DFT results

Compound  Symmetry  Case  Theory  Remark  Result  expt.
Al2Mn2Ge  P-3m1  -  RPA@PBEsol  doubtful: it includes the strain energy of another functional's geometry  enthalpy of formation -0.16 eV atom⁻¹  -
CdS (cadmium sulfide)  P4_2/mnm  -  evGW@r2SCAN  -  calculated band gap 2.65 eV  CdS (P63mc): band gap 2.4 eV (295 K)
AgAuI2  P63/mmc  -  DFT-r2SCAN  -  crystal density 6.396 g cm⁻³; nearest-neighbor distance averaged over all atoms 2.683 Å; a 4.489 Å; unit-cell edge length c 16.62 Å; Ag-site bond length averaged over the 6 nearest neighbours 3.042 Å  -
NbTaMg4N6  C2  -  DFT-r2SCAN  -  enthalpy of formation -1.27 eV atom⁻¹  -
PdCoMn4Nb6  I4/mmm  -  DFT-r2SCAN  -  crystal density 8.393 g cm⁻³; nearest-neighbor distance averaged over all atoms 2.713 Å; a 4.264 Å; unit-cell edge length c 20.51 Å; d_avg (Nb site to first-shell neighbours) 2.836 Å  -
Ga6PAs5  P-4m2  -  DFT-PBEsol  -  lowest optical-branch frequency at the BZ center (negative for an imaginary mode) 53.93 1/cm; directionally averaged lattice thermal conductivity κL at 300 K 27.82 W/m·K; 300 K lattice thermal conductivity (LTC) transverse to the c axis 30.87 W/m·K; directionally averaged lattice thermal conductivity at 300 K without isotope scattering 28.29 W/m·K  -
NiCoFe3  Cmcm  -  PBEsol+DMFT  -  largest paramagnetic-state d-shell local moment at long times 2.013 μ_B; largest instantaneous d-shell moment m_inst 2.456 μ_B  -
InAuZr4N2  P-6m2  -  DFT-PBEsol  -  D(E) averaged from about 0.2 eV below to about 0.2 eV above EF 0.523 states/eV per atom; Voigt–Reuss–Hill shear modulus 71.73 GPa; VRH-averaged elastic modulus E 186.8 GPa; single-crystal elastic constant C11 254.6 GPa; single-crystal elastic constant C12 102.0 GPa; single-crystal elastic constant C13 108.6 GPa  -
HfZnN2  I-42d  -  DFT-r2SCAN  -  relative total energy (P3m1 phase taken as zero) 97.92 meV/atom  -
InHCl  Immm  -  DFT-HSE06  -  calculated band gap 3.13 eV  -
ZrAl2O5  Cmcm  (001)-plane biaxial strain: +0.5%  OFR2  -  strain-induced change in total energy 0.469 meV/atom; mean in-plane stress (negative in compression) 1.504 GPa  -
Pt4Ru  R-3m  -  optB88-vdW  -  D(E) averaged from about 0.2 eV below to about 0.2 eV above EF 1.470 states/eV per atom  -
Ru5Nb  Cmmm  -  MACE-MPA-0 (machine-learned potential)  -  Voigt–Reuss–Hill shear modulus 133.1 GPa; VRH-averaged elastic modulus E 342.9 GPa; ν_VRH 0.288; polycrystalline longitudinal elastic wave velocity vl 6.313 km/s; transverse elastic wave velocity in the polycrystal 3.446 km/s; Debye temperature (elastic) 466.3 K  -
NbTaSnO6  Cm  -  DFT-PBEsol  -  lowest optical-branch frequency at the BZ center (negative for an imaginary mode) -66.60 1/cm; average high-frequency dielectric constant 5.507; long-wavelength index of refraction (isotropic average) 2.347  -
LaYO3 (lanthanum yttrium oxide)  R-3  -  DFT-r2SCAN  -  V/N 16.0 Å^3/atom  -
KInO2  P63/mmc  -  N12  -  single-crystal elastic constant C33 167.2 GPa; single-crystal elastic constant C44 34.98 GPa; ν_VRH 0.280; polycrystalline longitudinal elastic wave velocity vl 5.481 km/s; transverse elastic wave velocity in the polycrystal 3.030 km/s; Debye temperature (elastic) 413.6 K  -
MgWO4 (magnesium tungstate)  P2_1/c  -  DFT-r2SCAN  doubtful  reciprocal of the direction-averaged inverse hole effective mass 3.534 m₀  -
Ca2AuO2Br  R-3m  -  DFT-PBEsol  -  long-wavelength index of refraction (isotropic average) 2.100; birefringence Δn (ne − no) -0.052  -
VTi5CN5  P3m1  -  vdW-DF2  -  V/N 10.1 Å^3/atom  -
PtZn2SrGe  I4mm  -  DFT-PBEsol  -  compression modulus 82 GPa  -
AuRhIr2Ba2B4  C222  -  PET-OMat-S (machine-learned potential)  -  lowest optical-branch frequency at the BZ center (negative for an imaginary mode) 66.99 1/cm  -
Co2LuGe2  I4/mmm  -  DFT-r2SCAN  -  D(E) averaged from about 0.2 eV below to about 0.2 eV above EF 0.470 states/eV per atom  -
ordered PbSe0.5Te0.5  R-3m  -  DFT-r2SCAN  without LO-TO splitting  ω_max(Γ) 140 1/cm  -
SnCa2GeSe4  P2/m  under biaxial strain of -2.25% in the (001) plane, other dimensions fixed  DFT-PBEsol  without LO-TO splitting  ω_max(Γ) 235 1/cm  -
Ag3PS4 (silver thiophosphate)  P-43m  -  DFT-PBEsol  -  lowest optical-branch frequency at the BZ center (negative for an imaginary mode) 17.65 1/cm  -
ZnBi2F8  C2/m  -  WC  -  V/N 14.1 Å^3/atom  -
AgScF4  P4/mmm  -  SevenNet-0 (machine-learned potential)  -  compression modulus 87 GPa  -
LaRhGa6  P4/mmm  -  DFT-PBEsol  -  enthalpy of formation -0.57 eV atom⁻¹  -
Hg2ZnAu6Pt3  Cmm2  (100)-plane biaxial strain: +2%  r2SCAN+SOC  -  calculated band gap 0.00 eV  -
ZnIr2Y  R3m  fixed YCo2Zn cell  HISS  doubtful: it relaxed to a cell whose proportions differ from the given one's by over 8%  D(E) averaged from about 0.2 eV below to about 0.2 eV above EF 0.358 states/eV per atom; average vF 6.384 10⁵ m/s  -
SnTaTi2  Fm-3m  -  DFT-r2SCAN  -  a 6.567 Å; crystal density 9.275 g cm⁻³; nearest-neighbor distance averaged over all atoms 2.843 Å  -
CsRbCa2Bi2  P4mm  -  DFT-PBEsol  without LO-TO splitting  ω_max(Γ) 184 1/cm  -